Calculations on the reaction O-Al(iBu)2* + H → O-Al(iBu)* + isobutane (ligand's removal by a hydrogen atom; following O-H* + Al(iBu)3 → O-Al(iBu)2* + isobutane; the grafted Al is bonded to one O and one OH of the surface) on α-cristobalite SiO₂(101) at a hydroxyl coverage of 4.9 nm⁻² (one OH per silanol Si) (A_cell = 1.63 nm²) with rev-vdW-DF2//r²SCAN+rVV10 (remark: not checked against measurements; a lower path may exist) yield an Ea (from the adsorbed state) of 0.54 eV, an energy of the activated complex with the isolated reactants taken as zero of 0.43 eV, a reverse barrier from the adsorbed products of 1.73 eV and a largest energy rise from any state to any later state along the reaction coordinate, including product desorption of 0.54 eV.

Calculations on the etch step (*Si)2(*SiF)Si• + SF4(g) → (*Si)2(*SiF)SiF + SF3(g) (the dangling bond taking F from SF4) on F-Si(100) surface (2×1, 1 F on each dimer atom) (A_cell = 1.18 nm²) with HSE06-D3(BJ)//r²SCAN+rVV10 with a CCSD(T) cluster correction (remark: this method missed its lab check on barriers; semilocal DFT tends to lower or remove radicals' barriers) yield an energy barrier from the adsorbed reactants to the transition state of 0.28 eV, a transition-state energy minus the sum of the isolated reactant energies of 0.23 eV and a reverse activation barrier measured from an intermediate state of 2.18 eV.

Calculations on the etch step (*Ge)2GeF2 + HF(g) + NH3(g) → (*Ge)GeF3 + *GeH + NH3(g) (HF breaking the Ge-Ge back bond, with NH3 as the proton's relay; once the site has reacted with 1 HF) on Ge(100)-(2×1), with one H on each dimer atom (1.28 nm² cell) with HSE06-D3(BJ)//r²SCAN+rVV10 (remark: r2SCAN+rVV10 missed its lab check on barriers) yield an energy barrier from the adsorbed reactants to the transition state of 1.59 eV, a transition-state energy minus the sum of the isolated reactant energies of 0.50 eV and a reverse barrier from the adsorbed products of 0.74 eV.